Computed values

| crystal | case | functional | remark | energy relative to the polar phase [meV per 5-atom cell] |
|---|---|---|---|---|
| an α-In2Se3-type monolayer of In2Se3 | at +4% biaxial strain, in a form that is polar, but stacked as AbBaC, on the polar form's lattice | DFT-PBEsol | not checked against measurements | 4.00 |